- CH<sub>3</sub>CH<sub>2</sub>CH<sub>2</sub>C* dissociation into CH<sub>3</sub>CH<sub>2</sub>CHC* + H* on ScSi(010) (Sc/Si termination, c < a < b setting): RPBE//rev-vdW-DF2 (remark: not checked against measurements; the program warned about an electronic state) ΔE<sub>rxn</sub> (species adsorbed separately) -0.01 eV
- As<sub>2</sub>Se<sub>3</sub> in the amorphous state, reaction As-Se + H2O → As-OH + H-Se of one molecule with one As-Se bond, min. found across such bonds: rev-vdW-DF2 on r2SCAN+rVV10 geometries (remark: the same calculation in r2SCAN+rVV10 missed its lab check on reaction energies; a learned potential made the glass; includes a lasting rearrangement of the glass) E(product) − E(empty glass) − E(free molecule) 0.31 eV
- reaction Ru(tmm)(CO)* → Ru(tmm)* + CO* on Ru/Si-terminated CsCl-type RuSi(110), tmm: trimethylenemethane: r2SCAN+rVV10//rev-vdW-DF2 (remark: this method puts whole depositions too far uphill) ΔE<sub>rxn</sub> (species adsorbed separately) 0.35 eV
- Al(N(CH<sub>3</sub>)<sub>2</sub>)I* → Al(N(CH<sub>3</sub>)<sub>2</sub>)* + I* on the Al/Sc-terminated Al<sub>3</sub>Sc(111) surface: r2SCAN+rVV10//rev-vdW-DF2 (remark: this method puts whole depositions too far uphill) ΔE<sub>rxn</sub> (species adsorbed separately) 0.05 eV
- Cu<sub>2</sub>O(100) with 5.6 bridging OH/nm² (model of native copper oxide), reaction C6H11* + H2 → C6H12 + H* at a full inhibitor layer of 3-hexyne (bound by hexyne + H* → C6H11*; 2.8 per nm²), lateral cell area: 1.43 nm²: HSE06-D3(BJ)//r2SCAN+rVV10 (remark: r2SCAN+rVV10 missed its lab check on layers' densities and losses) reaction energy from the separated reactants to the separated products -0.17 eV
- clean TiN(100), reaction HfCl4 → HfCl3* + Cl*, lateral cell area: 1.16 nm²: r2SCAN+rVV10 (remark: not checked against measurements) reaction energy with the products still adsorbed, referenced to the separated reactants -2.14 eV
- HN(CH<sub>3</sub>)<sub>2</sub>_ads → N(CH<sub>3</sub>)<sub>2</sub>_ads + H_ads on aluminum-terminated theta-phase CuAl<sub>2</sub>(001): rev-vdW-DF2 (remark: not checked against measurements) ΔE<sub>rxn</sub> (species adsorbed separately) 0.08 eV
- the reaction BNB* → BN* + B* on Mo(110): rev-vdW-DF2 (remark: not checked against measurements) ΔE<sub>rxn</sub> (species adsorbed separately) 0.09 eV